Computed values

At the DFT-PBEsol level, ordered In0.2Al0.8P0.4As0.6 in I-4m2 shows a mean atomic volume of 22.8 Å3/atom.

At the TPSS level, ordered Cd0.5Hg0.5S0.5Se0.5 in P3m1 ((0001) biaxial strain, ε = -2.4%) shows a ΔE vs. the undeformed cell of 8.072 meV/atom and an average in-plane stress (tensile positive) of -1.886 GPa.

At the DFT-PBEsol level, AlCa2SbO6 in Fm-3m shows an incompressibility of 178 GPa.

At the rev-vdW-DF2 level, Ta2PtTe6 in C2/m (under 1 GPa pressure) shows a mean atomic volume of 26.4 Å3/atom.

According to GW (G0W0 from PBE), arsenic trichloride (AsCl3) in R-3 (under 8 GPa pressure) has a calculated Eg of 4.56 eV.

At the DFT-PBEsol level, NaKRbSb in P-6m2 shows a mean atomic volume of 38.4 Å3/atom.

At the TM level, Hg2SiTe4 in P1 shows an orientationally averaged effective hole mass (harmonic average) of 0.586 m₀.

According to HISS, RuYPO in P4/nmm ((001) biaxial strain, ε = +0.5%) has a calculated Eg of 0.00 eV.

According to DFT (r2SCAN), MnMg7O8 in P4/mmm (under uniaxial strain of -0.5% in the [110] direction) has a net magnetization of 0.31 μ_B/atom.

At the AM05 level, ordered Sn0.3Si0.7 in Cm (remark: doubtful: it includes the strain energy of another functional's geometry) shows a formation energy per atom of 0.12 eV per atom.

According to HSE06+D3(BJ), C9H14F6N2O4 in P2_1 (remark: doubtful: it includes the strain energy of another functional's geometry) has a formation energy per atom of -0.79 eV per atom.

At the MACE-MPA-0 (machine-learned potential) level, HfZrMo2O10 in P-1 shows a mean atomic volume of 17.4 Å3/atom.

According to MACE-MPA-0 (machine-learned potential), PbGe9 in I-4m2 (+1% biaxial (100) strain at constant perpendicular cell length) has a ΔE vs. the undeformed cell of 2.170 meV/atom and an average in-plane stress (tensile positive) of 1.351 GPa.

At the hybrid DFT (HSE06) level, Pt5Mn3 in P2/m (remark: doubtful: it includes the strain energy of another functional's geometry) shows a formation energy per atom of -0.73 eV per atom.

According to DFT (r2SCAN), SnPt8 in I4/mmm ((110) biaxial strain, ε = +0.8%) has a cell parameter a of 8.408 Å, a unit-cell parameter c of 4.027 Å, a density of 19.60 g/cc, a mean nearest-neighbour (NN) spacing of 2.800 Å, a shortest Sn–neighbor distance in the first coordination shell of 2.802 Å and a distance from tin to the furthest atom in its first coordination sphere of 2.840 Å.

At the r2SCAN+D3(BJ) level, ordered Sr0.5Ca0.5CuO2 in I4/mmm (remark: doubtful: it includes the strain energy of another functional's geometry) shows a formation energy per atom of -2.01 eV per atom.

At the DFT (r2SCAN) level, Y2MnPt3Si4 in P-4m2 shows an incompressibility of 167 GPa.

At the SevenNet-0 (machine-learned potential) level, silver copper sulfide (AgCuS) in Cmcm ((001) biaxial strain, ε = -3%) (remark: without LO-TO splitting) shows a highest Γ-point phonon frequency of 311 cm-1.

At the WC level, InAl4N2As3 in I-4m2 (remark: doubtful: it includes the strain energy of another functional's geometry) shows a formation energy per atom of -0.44 eV per atom.

At the DFT (r2SCAN) level, Ti2ScAs in Cmcm shows a mean atomic volume of 18.1 Å3/atom.

According to DFT (r2SCAN), TaRuPb2O6 in P4/mmm (under 15 GPa pressure) has a net magnetization of 0.10 μ_B/atom.

According to DFT-PBEsol, Ni5CuCo6 in Immm (remark: doubtful: the average over energy may be far from the value at the Fermi level itself, and can even change the other way) has an electronic density of states near the Fermi level (within about 0.4 eV) of 1.199 states/eV per atom.

At the DFT-PBEsol level, InBa2Te4 in P2_1/m ((001) biaxial strain, ε = +3%) shows an electronic density of states near the Fermi level (within about 0.4 eV) of 0.105 states/eV per atom, a ΔE vs. the undeformed cell of 9.800 meV/atom and an average in-plane stress (tensile positive) of 1.428 GPa.

According to r2SCAN+D3(BJ)-ATM, C6Cl6 in P21/c (+1% biaxial strain in the (100) plane, other dimensions held) has a me* of 0.80 m₀.